| compound | space group | system | theory | remark | result |
|---|---|---|---|---|---|
| Al1 Pd2 Y1 | P63/mmc | - | DFT-PBEsol | - | mean density of states in a window of roughly ±0.2 eV centred on E_F 0.560 states/eV per atom |
| Fe5Al4Si | P4/mmm | - | BEEF-vdW | - | mean density of states in a window of roughly ±0.2 eV centred on E_F 0.982 states/eV per atom; spin polarization near the Fermi level -59.37 %; maximum site-projected spin moment 0.729 Bohr magnetons |
| Au1 Cu7 Pt1 | Imm2 | - | DFT-PBEsol | - | mean density of states in a window of roughly ±0.2 eV centred on E_F 0.319 states/eV per atom |
| Fe1 Mn3 Pt4 | I4/mmm | cell parameters taken from Ni4Mn3Fe | DFT-r2SCAN | doubtful: it relaxed to a cell whose proportions differ from the given one's by over 8% | mean density of states in a window of roughly ±0.2 eV centred on E_F 0.503 states/eV per atom; spin polarization near the Fermi level -56.98 %; shear modulus (VRH average) 88.04 GPa; polycrystalline Young's modulus (Hill) 246.6 GPa; C11 502.7 GPa; C12 314.8 GPa |
| In1 Mn1 Rh2 | P4/mmm | (001) in-plane biaxial strain of -2% | rMS-RPBEl | - | mean density of states in a window of roughly ±0.2 eV centred on E_F 0.611 states/eV per atom; Fermi-surface average of v_F 2.896 10⁵ m/s; spin polarization near the Fermi level 66.92 %; maximum site-projected spin moment 3.848 Bohr magnetons |
| Pt2Ni2CoRu3 | I4mm | - | DFT-PBEsol | - | mean density of states in a window of roughly ±0.2 eV centred on E_F 1.259 states/eV per atom; spin polarization near the Fermi level -11.40 %; maximum site-projected spin moment 0.311 Bohr magnetons |
| In3 Ni2 | P-3m1 | - | DFT-PBEsol | - | mean density of states in a window of roughly ±0.2 eV centred on E_F 0.327 states/eV per atom |
| Co2 Cu1 Pd2 | I4mm | - | AM05 | - | mean density of states in a window of roughly ±0.2 eV centred on E_F 0.831 states/eV per atom; spin polarization near the Fermi level -53.90 %; maximum site-projected spin moment 1.773 Bohr magnetons |
| Ga1 N1 Ti2 | P63/mmc | +2.25% [0001] uniaxial strain, lateral dimensions fixed | DFT-r2SCAN | - | mean density of states in a window of roughly ±0.2 eV centred on E_F 0.410 states/eV per atom; strain energy 6.035 meV/atom; σ_uniaxial (tensile > 0) 6.485 GPa |
| hexagonal tantalum diboride | - | -1.5% [0001] uniaxial strain, lateral dimensions fixed | WC | - | mean density of states in a window of roughly ±0.2 eV centred on E_F 0.321 states/eV per atom; Fermi-surface average of v_F 8.961 10⁵ m/s |
| Au3CuInBi | P3m1 | - | DFT-HSE06 | - | mean density of states in a window of roughly ±0.2 eV centred on E_F 0.313 states/eV per atom |
| Ta4 V5 | I4/mmm | - | DFT-PBEsol | - | mean density of states in a window of roughly ±0.2 eV centred on E_F 1.503 states/eV per atom; shear modulus (VRH average) 47.52 GPa; polycrystalline Young's modulus (Hill) 132.1 GPa; C11 282.1 GPa; C12 161.2 GPa; C13 154.7 GPa |
| Bi1 O6 Pt1 Tl1 | P312 | - | vdW-DF2 | - | mean density of states in a window of roughly ±0.2 eV centred on E_F 0.192 states/eV per atom |
| In2 Nb3 Zn1 | P4/mmm | - | DFT-r2SCAN | doubtful | mean density of states in a window of roughly ±0.2 eV centred on E_F 0.345 states/eV per atom |
| B1 N1 Ti2 | Cmcm | +3% [010] uniaxial strain, lateral dimensions fixed | AM05 | - | mean density of states in a window of roughly ±0.2 eV centred on E_F 0.379 states/eV per atom |
| C1 La1 Re2 Si2 Y1 | Cm | cell parameters taken from LaYFe2CSi2 | DFT-HSE06 | - | mean density of states in a window of roughly ±0.2 eV centred on E_F 0.399 states/eV per atom |
| Al2 Mo4 Nb3 | P-3m1 | uniaxially strained by -4.5% along [1-100] | DFT-HSE06 | doubtful: the k-mesh, or the interpolation on it, may be too coarse | mean density of states in a window of roughly ±0.2 eV centred on E_F 0.389 states/eV per atom |
| NbRuMo6 | P4/mmm | - | MS-B86bl | - | mean density of states in a window of roughly ±0.2 eV centred on E_F 0.846 states/eV per atom |
| Ba1 Cu2 Si1 | Pmmn | - | WC | - | mean density of states in a window of roughly ±0.2 eV centred on E_F 0.368 states/eV per atom |
| rutile vanadium dioxide | P42/mnm | uniaxially strained by +2.4% along [110] | SCAN | - | mean density of states in a window of roughly ±0.2 eV centred on E_F 0.459 states/eV per atom; spin polarization near the Fermi level 100 %; maximum site-projected spin moment 1.167 Bohr magnetons |
| WNi3 | P4/mmm | - | PBEsol+SOC | - | mean density of states in a window of roughly ±0.2 eV centred on E_F 1.395 states/eV per atom |
| B3 C1 Fe1 Mn3 | Pm | +2.4% biaxial strain parallel to (001), zero out-of-plane strain | DFT-r2SCAN | - | mean density of states in a window of roughly ±0.2 eV centred on E_F 0.406 states/eV per atom; spin polarization near the Fermi level 4.75 %; maximum site-projected spin moment 2.635 Bohr magnetons |
| Mo1 S4 Se2 Sn2 | C2/m | (001) in-plane biaxial strain of -2% | r²SCAN+rVV10 | - | mean density of states in a window of roughly ±0.2 eV centred on E_F 0.187 states/eV per atom; spin polarization near the Fermi level 53.04 %; maximum site-projected spin moment 1.634 Bohr magnetons; strain energy 9.164 meV/atom; mean biaxial stress (tension positive) -3.156 GPa |
| Cu1 Te2 Zr6 | P-62m | - | DFT-PBEsol | - | mean density of states in a window of roughly ±0.2 eV centred on E_F 0.561 states/eV per atom |